When Al4GeO8 (C2/m) is calculated with r²SCAN, the number of 2p electrons per oxygen atom in filled states is 5.1 and the occupied O 2p band center relative to the valence band maximum is -2.93 eV.
We ran r2SCAN+rVV10 on Rb8Sb2S (Immm) and found that its E above hull is 20 meV atom⁻¹, its cohesive energy per atom is 2.08 eV per atom, its density is 3.46 g/cm³ and its formation energy with SOC is -0.691 eV per atom.
When Nb2YSi2 (I4/mmm) is calculated with r²SCAN, the stiffness coefficient c11 is 161 GPa, the stiffness coefficient c12 is 149 GPa, the stiffness coefficient c13 is 85.2 GPa, the stiffness coefficient c33 is 288 GPa, the stiffness coefficient c44 is 94.7 GPa and the stiffness coefficient c66 is 98.5 GPa.
When In3Rh9Y3Si2 (P-62m) is calculated with r²SCAN, the L* (CIELAB colour) is 78, the color coordinate a* is 1, the CIELAB b* is 5 and the CIE 1976 a,b chroma is 5.
When CeBa2Li2S5 (C2/m) is calculated with r2SCAN shifted to the HSE06 gap, the computed optical absorption onset relative to E_g is 0.33 eV, the absorption threshold for vertical transitions at α = 10 μm⁻¹ is 2.95 eV, the coefficient of direct absorption for 589 nm light is 0.00 per μm and the theoretical maximum power conversion efficiency of a 0.5 μm thick solar cell from direct absorption is 10.9 %.
We ran r²SCAN on Pt3Ga2Sn (P21/m) and found that its small-sphere absorption in water over the 400–700 nm range is 16 μm²/μm³ and its small-sphere absorption in water over the 700–1350 nm range is 5.9 μm²/μm³.
We ran r2SCAN+rVV10 on CsNpAu2Sb2 (P-3m1) and found that its magnetic moment per atom is 0.68 μ_B/atom.
When ZnAgLi2F8 (Cmmm) is calculated with r²SCAN, the small-sphere absorption in water over the 400–700 nm range is 11 μm²/μm³ and the small-sphere absorption in water over the 700–1350 nm range is 8.5 μm²/μm³.